Calculated properties

| Compound | Symmetry | System | Theory | Result |
|---|---|---|---|---|
| Zn$_3$K$_2$S$_4$ | P2/c | - | Meep, on r²SCAN with the gap of HSE06 | wire-grid PER at 248 nm 8.3 dB; TM transmittance of the wire-grid polarizer at 248 nm 73 % |
| Co$_4$Sc$_4$Ge$_7$ | I4/mmm | (310) slab | r²SCAN | surface energy γ 1.6 J/m2 |
| BiIn$_2$Ba | Cmcm | - | r²SCAN+rVV10 | atomic volume 33 Å³ per atom |
| Cu2MgGeTe4 | I-42m | - | r²SCAN+rVV10 | atomic volume 28 Å³ per atom |
| NbScSr$_2$O$_6$ | P2$_1$/c | (11$\bar{2}$) slab | r²SCAN | surface energy γ 1.4 J/m2 |
| Bi$_3$In$_4$As | Pm$\bar{3}$m | - | r²SCAN+rVV10 | net magnetization 0.0 μ_B/atom |
| ZnNd$_3$O | I4/mcm | nonmagnetic calculation | r²SCAN | E$_{form}$ -1.4 eV atom⁻¹ |
| Ruddlesden-Popper Ti$_3$Ca$_4$O$_{10}$ | - | - | HSE06 | atomic volume 12 Å³ per atom |